Calculations on Cu replacing one Si atom near the interface of the SiO2/Si(001) stack after H addition (3.6 Å into the Si from interface 1) with TASK (remark: one site in one model; not checked against measurements) yield a 0/-1 CTL with respect to the VBM of Si of 0.52 eV.

With HISS, we obtain for a Si vacancy near the interface of HfO2/SiO2 on Si(001) (1.7 Å into the Si from interface 1, the upper (001) face of Si against SiO2, at a site bonded to 4 Si) (remark: one site in one model; one charge is only metastable; includes a wider rearrangement of the stack; not converged with the cell's size; the same calculation in HSE06 missed its lab check) a -1/-2 CTL with respect to the VBM of Si of 1.53 eV.